RbCeGeS4 (P21/m) | r2SCAN+rVV10 | electric field gradient Vzz at Rb 2.56 ×10²¹ V/m² | EFG asymmetry (Rb) 0.34 | Rb quadrupolar coupling constant CQ (absolute value) 8.26 MHz | Rb NQR frequency ν_NQR (highest line) 4.21 MHz | electric field gradient Vzz at Ge -2.57 ×10²¹ V/m² | EFG asymmetry (Ge) 0.27
K4Nb2O7 (No. 12) | r2SCAN+SOC | SOC-induced valence-band spin splitting 0.00 meV | valence-band spin-splitting constant 0.00 eV Å | conduction band spin-splitting energy 0.00 meV | SOC-induced spin-splitting parameter α (conduction band) 0.00 eV Å
Pb4(BO3)2(SO4) (P21/c) | r2SCAN+SOC | SOC-induced valence-band spin splitting 0.00 meV | valence-band spin-splitting constant 0.00 eV Å | conduction band spin-splitting energy 0.00 meV | SOC-induced spin-splitting parameter α (conduction band) 0.00 eV Å
AsPoBr (No. 156) | r2SCAN+rVV10 | formation energy relative to the convex hull 4 meV per atom | atomisation energy per atom 2.56 eV atom⁻¹ | density 6.91 g/cm^3 | E_form (SOC) -0.190 eV atom⁻¹
C15b Laves phase MgCu4Sn | r2SCAN | DOS at the Fermi level 0.14 per eV per atom
Li2SiOS2 (No. 36) | r2SCAN+SOC | SOC-induced valence-band spin splitting 1 meV | conduction band spin-splitting energy 0.00 meV
BaCuTaS4 (P21/m) | r2SCAN+rVV10 | density of states effective mass for electrons 1.7 m₀ | conduction-band effective DOS at room temperature 5.5e+19 cm^-3 | energy separation between the two lowest conduction bands 0.24 eV | mh* 1.2 m₀ | effective hole mass for density of states calculations 1.7 m₀ | hole effective density of states (Nv) at room temperature 5.3e+19 cm^-3
Sr4Te3I2 (No. 12) | r2SCAN+rVV10 | avg. Bader vol. (Sr) 20.7 Å^3 | avg. Bader vol. (Te) 56.2 Å^3 | avg. Bader vol. (I) 56.2 Å^3
Nb5Mo4Ir (No. 123) | r2SCAN | PDOS(EF) of niobium 4d orbitals per eV per atom of Nb 0.36 | PDOS(EF) of molybdenum 4d orbitals per eV per atom of Mo 0.52 | PDOS(EF) of iridium 5d orbitals per eV per atom of Ir 0.67
Li2AgPO4 (No. 121) | r2SCAN | number of 4d electrons per silver atom in filled states 9.9 | DOS-weighted average of E − E_VBM over occupied Ag 4d states -1.78 eV | number of 3p electrons per phosphorus atom in filled states 1.1 | DOS-weighted average of E − E_VBM over occupied P 3p states -6.22 eV | number of 2p electrons per oxygen atom in filled states 5.1 | DOS-weighted average of E − E_VBM over occupied O 2p states -3.99 eV
Ti2V2Pd (No. 139) | r2SCAN | volume 15 Å³/atom
LaAgZn3 (No. 194) | r2SCAN | CIELAB lightness L* 82 | CIELAB a* -2 | b* value 4 | CIELAB chroma C* 4